Computed values

a Cu monomer at a close-packed step on Ir(100) was studied in RPBE (remark: the same calculation in r2SCAN+rVV10 missed its lab check on metal adatoms), where its adsorption energy of the adatom attached to the step from the lower terrace, free-atom reference (negative = bound) equals -3.548 eV.
a single Cu adatom at an In-substituted B-type step of Cu(111), with every second edge atom replaced by In was studied in r2SCAN+rVV10 (remark: this method missed its lab check on metal adatoms; the adatom is metastable, as it's lower once it enters or rearranges the surface; the added element's arrangement is assumed), where its adsorption energy of the adatom attached to the step from the lower terrace, free-atom reference (negative = bound) equals -3.787 eV.
Ir/Rh(111) (single adatom, B step, triangular microfacet) was studied in DFT (PBEsol) (remark: the same calculation in r2SCAN+rVV10 missed its lab check on metal adatoms; the adatom is metastable, as it's lower once it enters or rearranges the surface), where its adsorption energy of the adatom attached to the step from the lower terrace, free-atom reference (negative = bound) equals -7.172 eV.